At the r²SCAN on r²SCAN+rVV10 geometries level, an unsupported 6-cation-layer ZrO2 (001) slab cleaved from the antipolar Pbca phase (indexed to 10.1 Å × 5.3 Å × 5.1 Å, uncovered surfaces, 1 Al for Zr and 1 H_i per 53 Å² of cell area, dopants in the subsurface cation layer) (remark: the same calculation in r2SCAN+rVV10 missed its lab check; includes a lasting rearrangement of the host; includes a lasting rearrangement of the host with the dopants in the middle; includes a rearrangement of a face with the dopants in the middle) shows a dopant site energy relative to the mid-film position (negative = more stable) of -1.133 eV per Al.